DFT results

* ordered PbS0.5Se0.5 [P4/nmm, #129], +1.5% (001) biaxial strain: DFT-PBEsol (remark: doubtful: the gap is so narrow that the bands may be inverted) average electron effective mass 0.12 mₑ
* ordered Ga0.75Al0.25As0.5Sb0.5 [Cm, #8]: SevenNet-0 (machine-learned potential) atomic volume 26.8 Å³ per atom